Hg₅S₂Se₃ (space group No. 119) by PET-OMat-S (machine-learned potential) → VRH shear modulus G 15.13 GPa, polycrystalline Young's modulus (Hill) 40.62 GPa, elastic modulus C11 69.00 GPa, elastic modulus C12 21.62 GPa, elastic modulus C13 37.55 GPa, elastic modulus C33 54.28 GPa
SrPb₃O₄ (space group No. 6) by HSE06 → directionally averaged hole effective mass (harmonic mean) 0.904 m₀
Ba₃Sr₃B₂P₂O₆ (space group No. 187) by MS-PBEl → formation energy per atom -2.3 eV per atom
SnF4 (space group I41md) by HSE06+BSE → binding energy of the lowest Q = 0 exciton 1.884 eV, first bright exciton energy E_X 3.548 eV, n_BSE(589 nm) 1.580
SnGeSi₆ (space group No. 111), -2.4% biaxial strain in the (001) plane by r2SCAN → volume per atom 21 Å³ per atom
MgHfIr2 (space group Fm-3m) by AM05+SOC → volume per atom 16 Å³ per atom
ZrAlGe (space group No. 189) by PET-OMat-S (machine-learned potential) (remark: without LO-TO splitting) → highest optical phonon frequency at Γ 288 cm^-1
InGaAlN₃ (space group No. 156), +2% uniaxial strain along [0001] by r2SCAN → energy relative to the unstrained structure 5.128 meV/atom, applied uniaxial stress (σ > 0 for tension) 6.814 GPa
MgHgZn₂S₄ (space group No. 160), +1.2% biaxial strain in the (0001) plane by PET-MAD-S 1.6+D3(BJ) (machine-learned potential) → energy relative to the unstrained structure 2.185 meV/atom, mean in-plane normal stress in the tension-positive convention 1.335 GPa
WSiC2 (space group Pmc21) by PBEsol (remark: without LO-TO splitting) → highest optical phonon frequency at Γ 816 cm^-1
Ba₂AgO₄ (space group No. 139) by HSE06 → formation energy per atom -1.5 eV per atom
HfZrSi (space group P63/mmc) by r2SCAN → mass density 8.904 g/cm^3, average nearest-neighbor distance ⟨d_NN⟩ 2.776 Å, length of lattice vector a 4.751 Å, lattice parameter c 5.683 Å, mean distance d_avg of the 11 nearest atoms from the Si site 2.950 Å
MgTiCu4 (space group F-43m) by r2SCAN+SOC → calculated energy gap 0.0 eV
Li₂PbGeS₄ (space group No. 121), +1.2% uniaxial strain along [001] by LDA → volume per atom 20 Å³ per atom
rhombohedral aluminium carbide (space group No. 166), -3% biaxial strain in the (10-10) plane, other dimensions held by DD-r2SCANH → calculated energy gap 2.2 eV [experiment: unstrained Al4C3 (R-3m): band gap 3.0 eV (approximate value)]
B2 TiRu (space group Pm-3m), -4.5% uniaxial strain along [111], other dimensions held by WC → near-Fermi-level density of states (DOS, window half-width ≈ 0.2 eV) 0.255 states/eV per atom, ⟨v_F⟩ 7.495 10⁵ m/s